DFT results

Compound & Case & Functional & Remark & Result \\
\hline
α-cristobalite SiO$_2$(101) slab with single (Q3) silanols at a coverage of 4.9 nm⁻² & surface O atom (bonded to H and Si, and to B of the adsorbate; donating an H bond to O; level with the adsorbate-free surface's top heavy atom) beside intact adsorbed BH3, adsorbate coverage of 0.61 per nm² & PBEsol ΔSCF on r2SCAN+rVV10 geometries & its lab check passed, but had no case like this & O 1s XPS binding energy referred to the vacuum level of the surface before adsorption and calibrated to a single measured peak 539.83 eV; O 1s CLS relative to the substrate component 1.89 eV \\
hydroxylated monoclinic HfO$_2$(-111) surface (2.3 terminal OH/nm², 2.3 bridging OH/nm²) & surface O atom (bonded to H and 3 Hf; 1.1 Å below the adsorbate-free surface's top heavy atom) beside intact adsorbed acetylacetone (enol), adsorbate coverage of 0.76 per nm² & r2SCAN ΔSCF on r2SCAN+rVV10 geometries & its lab check passed, but had no case like this; at best metastable, as a reacted form is lower; a bond of the surface opens & O 1s XPS binding energy referred to the vacuum level of the surface before adsorption and calibrated to a single measured peak 537.39 eV; O 1s CLS relative to the substrate component 2.18 eV; initial-state component of the O 1s binding energy shift with respect to the substrate line 1.20 eV; final-state component of the O 1s CLS (referenced to the substrate line) 0.98 eV \\
O-covered Ir(111) (0.25 ML, fcc sites, 2×2) & surface O atom (bonded to Ir, and to C and Al of the adsorbate; 0.9 Å above the adsorbate-free surface's top heavy atom) beside reacted AlHMe2 (split into CH3Al (on Ir and O), H (on Ir) and CH3 (on O)), adsorbate coverage of 0.98 per nm² & r2SCAN ΔSCF on r2SCAN+rVV10 geometries & its lab check passed, but had no case like this; other products may be lower & O 1s binding energy (referenced to the Fermi level, calibrated to one measured line) 531.13 eV \\
α-Al$_2$O$_3$ (0001) (hydroxylated, bridging OH: 15.3 nm⁻²) & surface O atom (bonded to H and 2 Al, and to Al of the adsorbate; donating 2 H bonds to O; 0.2 Å above the adsorbate-free surface's top heavy atom) beside reacted AlMe (turned into CH4Al (with H from the slab, on O)), adsorbate coverage of 0.73 per nm² & PBEsol ΔSCF on r2SCAN+rVV10 geometries & its lab check passed, but had no case like this; other products may be lower & O 1s XPS binding energy referred to the vacuum level of the surface before adsorption and calibrated to a single measured peak 536.62 eV; O 1s CLS relative to the substrate component 2.28 eV \\
bare, unpassivated (-111) surface of the monoclinic polymorph of ZrO$_2$ & surface O atom (bonded to H and 2 Zr; 0.1 Å above the adsorbate-free surface's top heavy atom) beside reacted acetic acid (split into C2H3O2 (on Zr) and H (on O)), adsorbate coverage of 0.75 per nm² & HSE06 ΔSCF on r2SCAN+rVV10 geometries & its lab check passed, but had no case like this; other products may be lower & O 1s XPS binding energy referred to the vacuum level of the surface before adsorption and calibrated to a single measured peak 536.60 eV; O 1s CLS relative to the substrate component 1.43 eV \\
β-Si3N4(0001) with 6.0 NH2 and 6.0 NH per nm² & O atom (in CH2O; bonded to C, and to Si of the surface; accepting an H bond from N) of reacted HCHO (turned into CH4NO (with NH2 from the slab, on Si)), coverage 0.67 per nm² & r2SCAN ΔSCF on r2SCAN+rVV10 geometries & its lab check passed, but had no case like this; other products may be lower & O 1s XPS binding energy referred to the vacuum level of the surface before adsorption and calibrated to a single measured peak 535.57 eV \\
bare RuAl (110) substrate & O atom (in Cl3MoO; bonded to Mo, and to Al of the surface) of reacted MoOCl4 (split into Cl3MoO (on Al and Ru) and Cl (on Al and Ru)), adsorbate coverage of 1.00 per nm² & RPBE ΔSCF on r2SCAN+rVV10 geometries & its lab check passed, but had no case like this; other products may be lower & O 1s binding energy (referenced to the Fermi level, calibrated to one measured line) 530.00 eV \\
AlN(0001) with its top Al layer fully capped by OH and H$_2$O in a 3:1 ratio & surface O atom (bonded to H and Al; accepting an H bond from O; level with the surface's top heavy atom; one of 9 alike) & HSE06 ΔSCF on r2SCAN+rVV10 geometries & its lab check passed, but had no case like this; the slab has an unscreened polarization field; the surface is metastable, as it has a lower form & O 1s photoelectron peak position on a vacuum-referenced binding-energy scale calibrated with one experimental line 536.27 eV \\
Ru(0001) slab with an ordered (2×2) overlayer of O adatoms in threefold hcp positions (¼ monolayer) & O atom (bonded to H and C; donating an H bond to O) of intact adsorbed tBuCOOH, adsorbate coverage of 0.99 per nm² & RPBE ΔSCF on r2SCAN+rVV10 geometries & its lab check passed, but had no case like this & O 1s binding energy (referenced to the Fermi level, calibrated to one measured line) 533.16 eV \\
(0001) face of hexagonal-phase La$_2$O$_3$ after hydroxylation, with OH at an areal density of 10.0 nm⁻² & surface O atom (bonded to H and 2 La, and to Hf of the adsorbate; level with the adsorbate-free surface's top heavy atom) beside the adsorbed product of the step O-H* + O-Hf(NMe2)3* → (O)2Hf(NMe2)2* + HNMe2 (earlier: Hf(NMe2)4 binds at O-H and loses NMe2 as HNMe2), adsorbate coverage of 0.83 per nm² & HSE06 ΔSCF on r2SCAN+rVV10 geometries & its lab check passed, but had no case like this; one of several forms of this termination; the surface is metastable, as it has a lower form; the product may have lower forms; a little less sure, as it converged slowly & O 1s XPS binding energy referred to the vacuum level of the surface before adsorption and calibrated to a single measured peak 534.85 eV \\
fluorinated bixbyite In$_2$O$_3$(111) slab with 3.4 bridge-site F atoms per nm² of surface & - & r2SCAN ΔSCF on r2SCAN+rVV10 geometries & its lab check passed, but had no case like this & O 1s core-electron binding energy (CEBE) in the slab interior at ~4 Å depth, referred to vacuum and anchored to one measured line 535.39 eV \\
a-InGaZnO$_4$ functionalized with OH at 6.9 groups/nm² & surface O atom (bonded to H and Ga, and to Sn of the adsorbate; 0.8 Å below the adsorbate-free surface's top heavy atom) beside reacted Sn(NMe2)4 (turned into C8H25N4Sn (with H from the slab, on Ga and O)), adsorbate coverage of 0.86 per nm² & r2SCAN ΔSCF on r2SCAN+rVV10 geometries & its lab check passed, but had no case like this; one small patch, and a learned potential made the glass; the surface is metastable, as it has a lower form; other products may be lower & O 1s XPS binding energy referred to the vacuum level of the surface before adsorption and calibrated to a single measured peak 537.01 eV; O 1s CLS relative to the substrate component 2.46 eV; initial-state component of the O 1s binding energy shift with respect to the substrate line 1.47 eV; final-state component of the O 1s CLS (referenced to the substrate line) 0.99 eV \\
bare anatase TiO2(101) & surface O atom (bonded to H and 2 Ti; level with the adsorbate-free surface's top heavy atom) beside reacted hexafluoroacetylacetone (enol) (split into C5HF6O2 (on Ti) and H (on O)), coverage 0.86 per nm² & HSE06 ΔSCF on r2SCAN+rVV10 geometries & its lab check passed, but had no case like this; other products may be lower & O 1s XPS binding energy referred to the vacuum level of the surface before adsorption and calibrated to a single measured peak 537.43 eV; O 1s CLS relative to the substrate component 1.79 eV \\
amorphous Ta2O5 with 4.7 OH per nm² & surface O atom (bonded to H and Ta; donating an H bond to O; 1.2 Å below the surface's top heavy atom; one of 3 alike) & PBEsol ΔSCF on r2SCAN+rVV10 geometries & its lab check passed, but had no case like this; one small patch, and a learned potential made the glass; the surface is metastable, as it has a lower form & O 1s photoelectron peak position on a vacuum-referenced binding-energy scale calibrated with one experimental line 535.56 eV; O 1s CLS relative to the substrate component 0.22 eV \\
bare TiN (100) substrate & O atom (bonded to C; O-C 1.15 Å) of intact adsorbed W(CO)6, adsorbate coverage of 0.86 per nm² & RPBE ΔSCF on r2SCAN+rVV10 geometries & its lab check passed, but had no case like this; a charge-transfer final state, so the main line may lie higher & O 1s binding energy (referenced to the Fermi level, calibrated to one measured line) 533.00 eV \\
bare Si(100) slab with p(2×2) dimer buckling & O atom (bonded to C, and to Si of the surface) of intact adsorbed CF3COOH, adsorbate coverage of 0.85 per nm² & HSE06 ΔSCF on r2SCAN+rVV10 geometries & at best metastable, as a reacted form is lower & O 1s XPS binding energy referred to the vacuum level of the surface before adsorption and calibrated to a single measured peak 536.52 eV \\
Mo(110)/m-HfO$_2$(010)/Mo(110) (+5.6 O/nm²) & mean line of the regular O atoms 3 to 5.5 Å from the metal in the monoclinic HfO2(010) in a stack & r2SCAN ΔSCF & one small model of the interface; the oxide's binding energies are probably too high & O 1s binding energy relative to the Fermi level, calibrated to one measured line 531.07 eV \\
monolayer WS$_2$ capped with amorphous HfO$_2$ & mean line of the regular O atoms inside the amorphous HfO2 in a stack & HSE06 ΔSCF on HSE06+D3(BJ) geometries & one small model of the interface & core-level O 1s binding energy (from the valence band maximum of monolayer WS2, calibrated to one measured line) 528.76 eV \\
fluorinated wurtzite ZnO(10-10), with 11.9 F per nm² & surface O atom (bonded to H and 2 Zn; 1.7 Å below the adsorbate-free surface's top heavy atom) beside reacted HCOOH (split into CHO2 (on Zn) and H (on O)), coverage 0.75 per nm² & r2SCAN ΔSCF on r2SCAN+rVV10 geometries & its lab check passed, but had no case like this; the surface is metastable, as it has a lower form; other products may be lower & O 1s XPS binding energy referred to the vacuum level of the surface before adsorption and calibrated to a single measured peak 539.07 eV; O 1s CLS relative to the substrate component 1.89 eV; initial-state component of the O 1s binding energy shift with respect to the substrate line 0.70 eV; final-state component of the O 1s CLS (referenced to the substrate line) 1.19 eV \\
OH-covered β-Ga$_2$O$_3$(010) (terminal hydroxyl density 5.8 nm⁻², bridging hydroxyl density 5.8 nm⁻²) & surface O atom (bonded to H and Ga; accepting 2 H bonds from O; 0.6 Å below the surface's top heavy atom; one of 2 alike) & r2SCAN ΔSCF on r2SCAN+rVV10 geometries & its lab check passed, but had no case like this & O 1s photoelectron peak position on a vacuum-referenced binding-energy scale calibrated with one experimental line 536.90 eV; O 1s CLS relative to the substrate component 1.16 eV; initial-state component of the O 1s binding energy shift with respect to the substrate line 0.12 eV; final-state component of the O 1s CLS (referenced to the substrate line) 1.04 eV \\